Computed values

MgSc₂NbO₅N (P1, triclinic) by r2SCAN => mean atomic volume 12 A^3/atom
Cu₃Rh₂Ir₆PS₁₆ (I4̄2m, tetragonal) by HSE06 => mean atomic volume 17 A^3/atom
BeGe₂P₂ (P3̄m1, trigonal) by r²SCAN+rVV10 => mean atomic volume 19 A^3/atom
Co₂Ni₄Si₃ (Pnma, orthorhombic) by r2SCAN => mean atomic volume 11 A^3/atom
Ga₃CrTe₆ (P1̄, triclinic) by r²SCAN+rVV10 => mean atomic volume 31 A^3/atom
PdSi6 (Cmcm) by r2SCAN => mean atomic volume 21 A^3/atom
NiTi₂Te₅ (Cmcm, orthorhombic) by r²SCAN+rVV10 => mean atomic volume 27 A^3/atom
Cu₂ZrO₃ (I4/mmm, tetragonal) by r2SCAN => mean atomic volume 13 A^3/atom
Cu3GaO6 (Pnma) by r2SCAN => mean atomic volume 10 A^3/atom
Ni₂Fe₃AlO₈ (Imma, orthorhombic) by r2SCAN => mean atomic volume 10 A^3/atom
ZnSnO (P3m1, trigonal) by r²SCAN+rVV10 => mean atomic volume 17 A^3/atom
FeGaMoO₆ (P6̄m2, hexagonal) by r²SCAN+U => mean atomic volume 13 A^3/atom